Simulation summary

Co in place of one Ir atom 4.6 Å below the stepped Ir(211) surface; rev-vdW-DF2; vertical position of Co above the clean surface's outermost atoms -4.60 Å; off-centre displacement of the cobalt atom 0.01 Å; shortest Co–Ir distance 2.68 Å; atoms-in-molecules (AIM) charge of cobalt 0.39 e; change in the slab's magnetic moment 1.2 μB; maximum displacement of the host atoms 0.05 Å